DFT results

We ran r2SCAN+rVV10//rev-vdW-DF2 on the reaction cyclo[C(C(CH3)2)CHCHC(CH2)CHCH]* + O* → cyclo[C(C(CH2)(CH3))CHCHC(CH2)CHCH]* + OH* on Ru(0001) (remark: not checked against measurements) and found that its ΔE of reaction with adsorbates at infinite separation is 0.23 eV. We ran HSE06 on Gd/F co-substituted polar orthorhombic Hf0.5Zr0.5O2, Gd at 6.25% of the cation sublattice and F at 3.12% of the anion sublattice (no applied stress, one SQS realization with cell contents Hf15Zr15Gd2O62F2) (remark: not checked against measurements) and found that its cell length a is 5.281 angstrom, its b lattice parameter is 5.070 angstrom and its lattice parameter c is 5.104 angstrom. When cubic W in Im-3m (at a constant hydrostatic tensile stress of 2 GPa) is calculated with r2SCAN, the cell length a is 3.174 angstrom. When W (Im-3m) at ambient pressure is measured, a = 3.16 Å (powder, Debye-Scherrer X-ray diffraction). We ran PBE0-D3(BJ)//ωB97X-D3(BJ) on ion-pair production in the gas phase (e + TaOI → TaO⁺ + I⁻ + e) (remark: not checked against measurements; a ground state's spin is unsure) and found that its thermodynamic threshold energy at 0 K is 7.98 eV. When a single platinum solute atom on a substitutional site 4.5 Å below the (0001) surface of titanium is calculated with rev-vdW-DF2 (remark: this method missed its lab check on pure metals; magnetic, but relaxed without spin), the E_f(Pt_Ti) with respect to solid Pt and Ti is -1.88 eV. When an interstitial O atom next to an interstitial F atom (O_i–F_i) in Si (charge -1, Cs symmetry, local vibrational mode: the 2nd highest of 2) is calculated with HSE06 at r2SCAN's lattice, the harmonic wavenumber for a supercell of 64 lattice sites with single-k-point sampling is 678 1/cm. We ran r2SCAN on an O atom (bonded to 2 Ga and 1 Zn; to 2 Ga and 2 Zn without the defect; 3.82 Å from the defect) at interstitial H (charge -1; as H on metal; nearest metals Ga at 1.7 Å, Ga at 1.8 Å, Ga at 3.2 Å, Ga at 3.3 Å and Ga at 3.6 Å) in amorphous oxide of Ga and Zn in the atomic ratio 2:1 (remark: not checked against measurements; a learned potential made the glass; usually not the lowest form at this charge; includes a lasting rearrangement of the glass; without the cell's charged background, about 0.2 eV higher per unit of positive charge; with the core hole its sign may differ) and found that its initial-state O 1s binding energy relative to the average for oxygen in the defect-free film is 0.26 eV and its O 1s binding energy shift in the initial-state approximation, relative to the same atom without the defect is 0.15 eV. When one Ar atom in hydrogenated amorphous silicon carbon nitride (SiCN:H) with 39 at.% H (model composition Si36N22C28H54) (at the minimum-energy site of one simulation cell, centre 2.86 Å from the closest atom of the guest-free glass, closest contact Ar···H = 2.88 Å) is calculated with r2SCAN on r2SCAN+rVV10 geometries (remark: not checked against measurements; the glass is a bond-switching model), the insertion energy (from the gas phase, negative when bound) is -0.07 eV. We ran DD-r2SCAN on Os replacing In (OsIn) in bixbyite In2O3 in Ia-3 (most stable geometry for each charge state) (remark: its two charges lie on unlike sites or axes; not checked against measurements) and found that its ε(3+/2+) − E_v is 0.82 eV, its pressure coefficient of the energy separation from the VBM up to the (+3/+2) level is -21 meV/GPa and its pressure coefficient of the energy separation from the (+3/+2) level up to the CBM is 57 meV/GPa. When the reaction Si-O + HF → Si-F + H-O of one molecule with one Si-O bond in borophosphosilicate glass (Si28B6P4O75, B:P:Si = 3:2:14) (at one Si–O–B site with a 130° angle, chosen for a low-energy product, scissile bond 1.61 Å, 4 O on the attacked Si, 1 B and 1 Si on the leaving O) is calculated with PBE0-D3(BJ) on r2SCAN+rVV10 geometries (remark: the same calculation in r2SCAN+rVV10 missed its lab check on reaction energies; the glass is a bond-switching model), the energy of reaction from the separated gas molecule and glass, negative when energetically favored is -0.60 eV. We ran ωB97M-V/SMD//B3LYP-D4 on the aqueous cleavage of the Si-Si bond of Si(OH)3-SiH3 (a cluster model of silicon) by F⁻ (no further explicit waters, etchant at 1 mol/L, associative path) (remark: this method missed its lab check; the change with temperature is unreliable; with so few waters the separated reactants lie too high, so the etchant seems too reactive) and found that its Δ‡G at 80 °C (greatest increase from the reactants or any preceding local minimum) is 18.5 kJ mol⁻¹ and its log₁₀(k_TST/s⁻¹) per bond (80 °C, [etchant] = 1 M) is 10.1. We ran r2SCAN on CaBe2Ge2-type SrPd2Sb2 (crystal structure from r2SCAN) and found that its a-axis ρ₀λ figure of merit in the constant-mean-free-path approximation is 14.5 ×10⁻¹⁶ Ω m², its ρ₀λ product along c (constant mean free path approximation) is 45.3 ×10⁻¹⁶ Ω m² and its ρλ product (constant mean free path, from the direction-averaged conductivity) is 18.8 ×10⁻¹⁶ Ω m². We ran RPBE//rev-vdW-DF2 on Zn(C2H5) adsorbed on the Mo (110) facet (remark: the same calculation in rev-vdW-DF2 missed its lab check) and found that its formation energy relative to Zn(s), CH4(g) and H2(g) is 1.15 eV. When adsorbed Al(CH3CH(CH2)CH3)Cl2 on the mixed Al–Co-terminated (110) facet of CoAl is calculated with rev-vdW-DF2 (remark: some starts fell apart, so it may be short-lived), the shortest interfacial Al–Co bond, adsorbate Al to surface Co is 2.35 angstrom, the d_min(Al_ads-Al_surf) is 3.12 angstrom, the shortest interfacial Cl–Co bond, adsorbate Cl to surface Co is 2.37 angstrom, the Al-C bond length of the adsorbed species is 2.00 angstrom, the d_C–C of the adsorbed species is 1.53 angstrom and the C-H bond length of the adsorbed species is 1.16 angstrom. We ran r2SCAN-D4//ωB97X-D3(BJ) on the gas-phase dissociative ionization e⁻ + MoO2(OH) → MoO(OH)⁺ + O + 2 e⁻ (remark: not checked against measurements) and found that its thermodynamic threshold energy at 0 K is 14.60 eV. When the gas-phase electron-impact dissociative ionization W(OH)2 + e⁻ → OH⁺ + W(OH) + 2e⁻ is calculated with CCSD(T)//ωB97X-D3(BJ) (remark: not checked against measurements; a ground state's spin is unsure), the thermodynamic threshold energy at 0 K is 18.27 eV.